First-principles data

dissociation step *SiH(CH3)3 → *SiH(CH3)2 + *CH3 on Cl/Ru(0001) with 5.9 Cl atoms per nm² already on the surface, simulation cell of 1.02 nm² in the surface plane by RPBE//rev-vdW-DF2 (remark: the barrier may be too high, as the path starts above the reactants' lowest state; any barrier to entering the layer is left out; only an estimate, as no saddle converged) => transition-state energy relative to the gas-phase reactant 1.68 eV
reaction Ir(cod)(Cp)* → Ir(cyclo[CCH2CH2CHCHCH2CH2CH])(Cp)* + H* on Ir(211) precovered with 7.7 CO per nm², 1.82 nm² cell, cod: 1,5-cyclooctadiene by rev-vdW-DF2 (remark: this method missed its lab check on clean surfaces' barriers; any barrier to entering the layer is left out) => transition-state energy relative to the gas-phase reactant -0.96 eV
HCOOH* → HCO* + OH* on N(CH3)2-precovered Mo(110) (2.7 N(CH3)2/nm²), simulation cell of 1.12 nm² in the surface plane by rev-vdW-DF2 (remark: this method missed its lab check on clean surfaces' barriers; any barrier to entering the layer is left out) => transition-state energy relative to the gas-phase reactant -1.40 eV